Task: estimate the r2SCAN result for an O atom (bonded to 2 Ga and 1 Zn; 2.99 Å from the defect) at an O vacancy (charge 0; the missing O was bonded to 1 In, 2 Ga and 1 Zn; nearest metals Ga at 1.5 Å, Zn at 1.7 Å, Ga at 2.4 Å, In at 2.5 Å and In at 3.5 Å) in non-crystalline InGaZnO4 formed by cooling at 270 kelvin per picosecond (remark: such values missed their lab check; a learned potential made the glass; the sign means little, as η is near 1).
Answer: ¹⁷O quadrupolar coupling constant C_Q 5.38 MHz and EFG asymmetry parameter η 0.90